{"formula": "InPO4", "sg": "I41/amd", "xc": "r2SCAN", "theoretical band gap [eV]": 3.96, "expt.": "InPO4 (orthorhombic, Cmcm): band gap 4.5 eV"}
{"formula": "SiGe4C", "sg": "P3m1", "case": "+0.75% uniaxial strain along [1-100]", "xc": "r2SCAN", "average volume per atom [Å³/atom]": 18.8}